Simulation summary

K2Ag2Cd2SeS3 [P1] | r²SCAN | mean electronic relative permittivity: 4.564 | long-wavelength refractive index (mean over directions): 2.136
Ca2Pt3Zn [R-3m] | HSE (remark: without LO-TO splitting) | highest zone-center phonon frequency: 238 cm-1
BaIn$_2$PbCl$_6$ [#146] | HSE | mean electron effective mass: 1.28 m_e
Hf$_2$ZrVN$_4$ [#156], on the lattice of Hf2ZrTaN4 | LDA | density of states within about 0.2 eV of the Fermi level: 0.512 states/eV per atom
MgSc2HfO6 [R3] | r²SCAN | volume: 11.6 Å³/atom
WRu$_5$ [#189] | WC | density of states within about 0.2 eV of the Fermi level: 0.778 states/eV per atom
CdIr$_2$Sn$_2$ [#164] | HSE | density of states within about 0.2 eV of the Fermi level: 0.304 states/eV per atom
MgGa2S4 [P-42m] | PET-OMat-S (machine-learned potential) | lowest optical phonon at the zone centre (negative if imaginary): 96.77 cm⁻¹
CoFe$_8$ [#139] | HSE | computed band gap: 0.00 eV
Ti$_4$MoWAl$_6$ [#12] | HSE | bulk modulus: 143 GPa
TiNbRh$_4$Al$_2$ [#25] | SevenNet-l3i5 (machine-learned potential) | formation energy: -0.70 eV/atom
Zr5Zn [P4/mmm] | HISS | computed band gap: 0.00 eV